Computed values

compound  space group  system  method  result  measured
LaB6  Pm-3m  Sr(La) defect, site fraction 1/4  PET-MAD-S 1.6 (machine-learned potential)  ΔE_sub 0.22 eV  -
rock-salt HfN  -  -  r²SCAN  bulk elastic modulus 284 GPa  bulk modulus = 306 GPa (rock salt, from single-crystal elastic constants)